1. rhombohedral Bi2Te3 (bismuth telluride) (R3m), isolated sheet, 2 layers: HISS calculated smallest direct gap 1.174 eV, hole mass (harmonic mean over directions) 0.605 m_e; vs experimental value: bulk Bi2Te3 (R-3m): smallest direct gap 0.18 eV
2. tetragonal CaMgLaAg intermetallic (P4mm): r2SCAN+SOC density of states within about 0.4 eV of the Fermi level 0.815 states/eV per atom
3. orthorhombic Cr5Al intermetallic (Cmmm): LDA (VWN) (remark: doubtful: the moment doesn't fit the electron count, so bands are partly filled on this k-mesh) largest spin moment on one atom 1.817 μB
4. orthorhombic CsFe2Se3 (cesium iron selenide) (Cmcm): HSE06 calculated band gap 0.00 eV
5. monoclinic LiZnCl3 (lithium zinc chloride) (C2/m), neutral zinc vacancy (V_Zn), 30-atom cell, from the pure elements: r2SCAN+D4 (remark: doubtful: it includes the strain energy of another functional's geometry) formation energy 5.87 eV
6. wolframite-type ScNbO4 (P2/c), manganese incorporated on the scandium sublattice (Mn_Sc), 1 in 4: PBEsol net spin moment of the cell 4 μB, largest spin moment on one atom 3.273 μB
7. tetragonal NbWMo14 intermetallic (P4/mmm), neutral molybdenum vacancy (V_Mo) (site 4 of 5), 32-atom cell: HSE06 density of states within about 0.4 eV of the Fermi level 0.469 states/eV per atom
8. rhombohedral RuPdSi4 (ruthenium palladium silicide) (R-3m): LAK density of states within about 0.4 eV of the Fermi level 0.352 states/eV per atom
9. monoclinic ScInAl2N4 (scandium indium aluminum nitride) (C2/m), (010)-oriented surface, 6.1 Å film: r2SCAN mean distance to the nearest neighbour 1.943 Å, distance between the film's outermost nuclei 5.128 Å, shortest distance between two atoms 1.862 Å
10. rhombohedral Ba2RhNi intermetallic (R3m), (11-20)-oriented surface, 4.2 Å film: r2SCAN work function 2.30 eV
11. hexagonal IrB (iridium boride) (P-6m2), (11-20)-oriented surface, 4.5 Å film: r2SCAN+SOC work function 5.45 eV
12. Ta2WMoS8 (P3m1): HSE06+D3(BJ) (remark: doubtful: the cell's symmetry or starting geometry may have kept it from a lower structure) density of states within about 0.4 eV of the Fermi level 0.269 states/eV per atom